{"compound": "AgPS", "space_group": "Pnma, No. 62", "system": "shear strain of +4.5% between the [010] and [100] directions", "method": "TM", "strain energy per atom [meV per atom]": -0.796, "τ_shear [GPa]": -0.192}
{"compound": "α-titanium aluminum carbide 312", "system": "shear strain of +3% between the [11̄00] and [0001] directions", "method": "PET-OMat-S (machine-learned potential)", "strain energy per atom [meV per atom]": 4.058, "τ_shear [GPa]": 3.363}
{"compound": "In₂Ga₅P₇", "space_group": "R3m, No. 160", "system": "[0001] axis strained uniaxially by +4.5%", "method": "PET-OMAD-S (machine-learned potential)", "strain energy per atom [meV per atom]": 17.16, "uniaxial stress (tension positive) [GPa]": 5.681}
{"compound": "Pb₅ZnSe₆", "space_group": "C2/m, No. 12", "system": "uniaxial [001] strain of +3%, laterally clamped", "method": "DFT (PBEsol)", "strain energy per atom [meV per atom]": 5.275, "uniaxial stress (tension positive) [GPa]": 2.119}